First-principles data

HSE06 gives interstitial H near the interface of Al2O3 on In-terminated InAs(001) (0.1 Å into the amorphous Al2O3 from interface 2, the lower cation-terminated (001) face of InAs against Al2O3, bonded to 1 O at charge +1, bonded to 1 O at charge -1) (remark: one site in one model; one charge is only metastable; includes a wider rearrangement of the stack; the H stays a proton, with its electrons on the stack's own atoms; a charge may be bound only by the small cell; an unsure charge correction; this method missed its lab check) a thermodynamic charge transition level ε(+1/0) referenced to the InAs valence band maximum of 0.79 eV, a (+1/0) charge transition level below the CBM of InAs of -0.55 eV, a (+1/0) charge transition level above the a-Al<sub>2</sub>O<sub>3</sub> VBM of 2.63 eV, a separation between the amorphous Al<sub>2</sub>O<sub>3</sub> conduction-band edge and the +1/0 trap level, E<sub>C</sub> − E<sub>t</sub> of 2.81 eV, a thermodynamic charge transition level ε(0/-1) referenced to the InAs valence band maximum of 0.76 eV and a (0/-1) charge transition level below the CBM of InAs of -0.51 eV.

HSE06 gives In_As in the vicinity of the HfO<sub>2</sub>/InAs(001) (In-terminated) interface (5.0 Å into the InAs from interface 2, the lower cation-terminated (001) face of InAs against HfO2, at a site bonded to 4 In) (remark: one site in one model; a metastable level; includes a wider rearrangement of the stack; its depth differs with its charge; this method missed its lab check) a thermodynamic charge transition level ε(+4/+3) referenced to the InAs valence band maximum of 0.08 eV, a (+4/+3) charge transition level below the CBM of InAs of 0.16 eV, a (+4/+3) charge transition level above the a-HfO<sub>2</sub> VBM of 2.18 eV and a separation between the amorphous HfO<sub>2</sub> conduction-band edge and the +4/+3 trap level, E<sub>C</sub> − E<sub>t</sub> of 3.37 eV.